Within HSE06, Nb4CuNiAl6 (space group P2/m) (remark: doubtful: it includes the strain energy of another functional's geometry) is found to have an energy of mixing ΔE_mix (reference states: Nb2CuAl3 and Nb2NiAl3, both in space group R-3m) of -0.795 meV per atom.